- Al2Ti, film with its surfaces parallel to the (010) planes, thickness: approx. 12 Å: LDA D(E) averaged from about 0.2 eV below to about 0.2 eV above E_F 0.495 states/eV per atom
- In2Zn in I4/mcm, tetragonal: r2SCAN D(E) averaged from about 0.2 eV below to about 0.2 eV above E_F 0.366 states/eV per atom